Calculated properties

Formula  Case  Method  Remark  Isotropic hyperfine parameter a for ²⁷Al [MHz]  Axial part b of the aluminum-27 hyperfine interaction (A∥ = A_iso + 2b) [MHz]
wurtzite aluminium nitride  Zr substituting for Al paired with Ti substituting for Al, charge 0, spin 1, about Cs symmetry, nucleus: Al with 4 N at 1.86 to 1.89 Å, 5.46 Å from the atom with the most spin, mean of 2 alike  PBEsol on HSE06 geometries  the ground state is unsure; the isotropic part lacks core polarization  6.56  0.47
α-aluminum(III) oxide  Mo substituting for Al, charge +1, spin 1, about C1 symmetry, nucleus: Al with 6 O at 1.85 to 1.97 Å, 3.29 Å from the atom with the most spin  HSE  the isotropic part lacks core polarization  7.63  0.88